formula, case, functional, remark, non-dissociative adsorption energy (negative if bound) [eV]
methylated amorphous SiO₂ with 2.8 Si-CH₃/nm² and 1.4 OH/nm² (model of SiOCH), "HfCl4 adsorbed, 1.45 nm² cell", HSE06-D3(BJ)//r²SCAN+rVV10, not checked against measurements; one patch of a glass that a learned potential made; the slab may have a lower form, -1.08